Computed values

* CeCoSi2 (Cmcm): DFT (PBE) net magnetic moment μ 0.00 μB per atom